First-principles data

PBEsol gives the (100) surface of LiAgMoO4 [I-4] (10.1 Å film) an electron affinity (EA) of 4.11 eV.
LDA predicts that a (010) slab of suredaite (PbSnS<sub>3</sub>) (3.9 Å thick film) has an electron affinity (EA) of 4.13 eV.
r2SCAN+SOC gives a (100) slab of tetragonal GaAl<sub>2</sub>P<sub>2</sub>Sb [I-4m2] (8.0 Å thick film) an electron affinity (EA) of 4.13 eV.
r2SCAN+D4 predicts that a (010) slab of double perovskite Sr<sub>2</sub>LuBiO<sub>6</sub> (5.9 Å thick film) has an electron affinity (EA) of 3.61 eV.
HSE06+D3(BJ) gives a 2D slab of monoclinic Bi<sub>2</sub>In<sub>2</sub>Sb<sub>2</sub>Te<sub>9</sub> [Cm] (1-layer-thick film) (remark: doubtful) an electron affinity (EA) of 4.72 eV.
PBEsol predicts that a (010) slab of monoclinic Sr<sub>2</sub>AlGeP [P2<sub>1</sub>/m] (16.9 Å thick film) has an electron affinity (EA) of 3.00 eV.
LDA predicts that a (0001) slab of rhombohedral Mg<sub>3</sub>V<sub>2</sub>O<sub>8</sub> [R-3m] (13.7 Å thick film) has an electron affinity (EA) of 5.63 eV.
PBEsol gives a (001) slab of MgZrN<sub>2</sub> (approximately 11 Å in thickness, {11-20}-oriented with respect to the parent hexagonal axes) an electron affinity (EA) of 2.01 eV.
HISS+SOC predicts that a (001) slab of orthorhombic Sr<sub>2</sub>Pb [Pnma] (20.2 Å thick film) (remark: doubtful: the k-points may have missed a band edge, or a crossing of bands) has an electron affinity (EA) of 2.60 eV.
r2SCAN gives a (001) slab of tetragonal VNbO<sub>4</sub> [I4<sub>1</sub>/a] (7.6 Å thick film) an electron affinity (EA) of 4.70 eV.
PBEsol predicts that a (11-20) slab of trigonal SrMg<sub>2</sub>As<sub>2</sub> [P-3m1] (4.4 Å thick film) has an electron affinity (EA) of 2.97 eV.
r2SCAN+D4 predicts that a (010) slab of orthorhombic CdHg<sub>4</sub>SSe<sub>4</sub> [Imm2] (8.6 Å thick film) has an electron affinity (EA) of 4.68 eV.
HSE06 gives a (010) slab of monoclinic Sr<sub>2</sub>InNbO<sub>6</sub> [P2<sub>1</sub>/c] (5.8 Å thick film) an electron affinity (EA) of 1.65 eV.
PBEsol gives a (11-20) slab of trigonal InAlBP<sub>3</sub> [P3m1] (7.4 Å thick film) an electron affinity (EA) of 4.48 eV.
HSE06 predicts that a 2D slab of HfSn<sub>4</sub>S<sub>9</sub>Se has an electron affinity (EA) of 5.38 eV.
optB88-vdW gives a 2D slab of tetragonal Cu<sub>2</sub>CrS<sub>4</sub> [I-42m] (2 ML) an electron affinity (EA) of 5.23 eV.